Simulation summary

Sc₆AlSn (space group P4/mmm), Sb at the Sn position (Sb_Sn), 1 in 4 by DFT (r2SCAN) -> substitution energy E_sub -0.26 eV
ordered Sc₀.₅Al₀.₅N (space group P3m1), Sn at the Al position (Sn_Al) (site 1 of 2), 1 in 8 by SevenNet-0 (machine-learned potential) -> substitution energy E_sub 2.75 eV
Pd₃Al (space group P4/mbm), Zn at the Pd position (Zn_Pd) (site 1 of 3), 1 in 24 by PET-MAD-S 1.6 (machine-learned potential) -> substitution energy E_sub -0.38 eV
Hf3Ge2 (space group P4/mbm), Ti substituting for Ge, 1 in 12 by r2SCAN+SOC (remark: doubtful: it includes the strain energy of another functional's geometry) -> substitution energy E_sub 2.71 eV